First-principles data

compound  system  method  remark  result
one Cu atom on free-standing pristine monolayer h-BN, at 4% biaxial tension  at the transition state for crossing the sheet  r2SCAN+rVV10  -  distance from the sheet's mid-plane 0.95 Å; Bader charge of Cu 0.60 e; Hirshfeld moment of Cu 0.08 μB; net spin moment 1 μB; shortest Cu-N distance 1.88 Å; shortest Cu-B distance 1.93 Å
W (110), bare  tetrakis(dimethylamido)hafnium adsorbed on a full inhibitor layer of methanethiol (bound by MeSH → CH3S* + ½ H2; 8.1 per nm²), less one molecule per cell,, simulation cell cross-section 1.48 nm²  transition-state theory on optB88-vdW//r2SCAN+rVV10  not checked against measurements; the reference layer relaxed to a lower form; with estimated vibrations  Arrhenius activation energy of molecular desorption (250 °C) 0.86 eV; log10 of the rate constant of molecular desorption in s⁻¹ (150 °C) 8.8; log10 of the rate constant of molecular desorption in s⁻¹ (250 °C) 10.8; log10 of the rate constant of molecular desorption in s⁻¹ (350 °C) 12.1
amorphous In-Ga-Zn-O (In:Ga:Zn = 2:1:2)  O atom (bonded to 3 In at 2.08 to 2.11 Å), defect-free quenched configuration #2  DFT-r2SCAN  such values missed their lab check; a learned potential made the glass; the sign means little, as η is near 1  quadrupole coupling C_Q of ¹⁷O -3.81 MHz; field-gradient asymmetry η 0.96
O vacancy near the interface of SiO₂ on polar GaN surfaces  a-SiO₂/GaN(0001) Ga-face, interface 1, 0.7 Å into the a-SiO₂  DFT-HSE06  one site in one model; this method missed its lab check  transition level above valence band of GaN (+2/0) 1.76 eV